First-principles data

| compound | space group | case | method | shortest S–O separation, defect charge +6 [Å] | Δr(S) from the lattice site, q = +6 [Å] |
|---|---|---|---|---|---|
| HfZrO₄ | P2₁ | S substituting for O (S_O), ordered alloy structure, 2a position with a local environment of 2 Zr, 1 Hf and 1 O, site–neighbour distances averaging 2.21 Å | r²SCAN | 1.56 | 1.41 |